First-principles data

Q: What does PBE+D3(BJ) give for an isolated sheet of Hf₂N₂IBr (parallel-stacked bilayer, I on top of Hf)?
A: The a is 3.639 Å, the average nearest-neighbor distance ⟨d_NN⟩ is 2.414 Å, the thickness d from the bottommost to the topmost atom is 16.81 Å and the spacing d between monolayer centers in the bilayer is 10.08 Å.

Task: estimate the PBE+D3(BJ) result for a sheet of Sb2SeTe2 (two layers, turned 180°, Se over a deeper Te).
Answer: a 4.164 Å, average nearest-neighbor distance ⟨d_NN⟩ 2.949 Å, thickness d from the bottommost to the topmost atom 17.28 Å and spacing d between monolayer centers in the bilayer 9.996 Å

Task: estimate the r2SCAN+rVV10 result for an isolated sheet of ScGe₂SbS₅ (bilayer, one layer rotated by 180°, S over deeper-lying S).
Answer: a 3.801 Å, average nearest-neighbor distance ⟨d_NN⟩ 2.625 Å, thickness d from the bottommost to the topmost atom 27.87 Å and spacing d between monolayer centers in the bilayer 15.47 Å

Task: estimate the PBE+D3(BJ) result for an isolated sheet of VS₂ (bilayer, 180° twist, S on top of S).
Answer: a 3.137 Å, average nearest-neighbor distance ⟨d_NN⟩ 2.344 Å, thickness d from the bottommost to the topmost atom 9.300 Å and spacing d between monolayer centers in the bilayer 6.313 Å